Calculated properties

compound & space group & functional & frequency of the lowest Γ-point optical mode (negative values denote imaginary frequencies) [1/cm] & lattice thermal conductivity (κxx + κyy + κzz)/3 at 300 K [W/mK] & lattice contribution to the thermal conductivity normal to the c axis at 300 K [W/mK] & orientation-averaged phonon thermal conductivity at 300 K for isotopically pure material [W/mK] \\
\hline
MgCl2 & P63mc & rev-vdW-DF2 & 32.94 & 6.414 & 9.140 & 6.556 \\